Computed values

orthorhombic Ge6Hf4Ni3Pt3Zr2 (Pmm2, No. 25) / PET-OMat-S (machine-learned potential) / V/N 18.3 Å^3/atom